Simulation summary

We ran r2SCAN molecular dynamics on the recoil ejection of SiF from the surface of initially bare Si(100), with buckled dimers (p(2×2)), then modified (added HF: 0.8 per nm²) (kick along the outward normal to the group SiF as a whole, which has 3 Si-Si bonds to the surface and whose Si lies 1.49 Å below the highest atom, 1.18 nm² cell at 0 K, one trajectory after a recoil of 8.317 eV) and found that its rise of the SiF (at 8.8 fs) is 0.50 Å, its rise of the SiF (at 19.3 fs) is 1.04 Å, its rise of the SiF (at 31.3 fs) is 1.54 Å, its rise of the SiF (at 44.8 fs) is 2.01 Å, its rise of the SiF (at 61.3 fs) is 2.52 Å and its rise of the SiF (at 80.8 fs) is 3.03 Å.